Calculated properties

Sc4CuGaO in #63 | r²SCAN | mean Bader charge on scandium atoms 1.47 e | mean Bader charge on copper atoms -2.16 e | mean Bader charge on gallium atoms -2.19 e | mean Bader charge on oxygen atoms -1.53 e
kappa-phase Hf9V4S | r²SCAN | mean Bader charge on hafnium atoms 0.40 e | mean Bader charge on vanadium atoms -0.46 e | mean Bader charge on sulfur atoms -1.75 e
SrGa2GeO6 in C2/c | r²SCAN | mean Bader charge on strontium atoms 1.67 e | mean Bader charge on gallium atoms 1.96 e | mean Bader charge on germanium atoms 2.48 e | mean Bader charge on oxygen atoms -1.34 e
CrFe2Ni in #139 | r²SCAN | mean Bader charge on chromium atoms 0.62 e | mean Bader charge on iron atoms -0.01 e | mean Bader charge on nickel atoms -0.61 e